Computed values

a-SiCN:H (39 at.% H, Si36N22C28H54), reaction Si-H + NH3 → Si-NH2 + H2 of one molecule with one Si-H bond, one 1.49 Å bond chosen for a low-energy saddle point, first coordination shell 1 H + 1 N + 2 C around the attacked Si and 1 Si around the leaving H; r²SCAN+rVV10 (remark: the glass is a bond-switching model); zero-point vibrational energy correction for the pre-reactive complex with respect to the separated molecule and glass: 0.08 eV; ΔE_ZPE for the reaction of the free gas with the empty glass, with the by-product removed to the gas phase: -0.18 eV
densified vitreous SiO2, reaction Si-O + HF → Si-F + H-O of one molecule with one Si-O bond, attack at the Si of one SiO4 unit, 1.63 Å bond taken as typical, leaving O shared by 2 Si with a bridging angle of 131°; r²SCAN+rVV10 (remark: the glass is a bond-switching model); zero-point vibrational energy correction for the pre-reactive complex with respect to the separated molecule and glass: 0.08 eV; zero-point vibrational energy correction to the reaction energy (isolated molecule and bare glass as reactants): 0.10 eV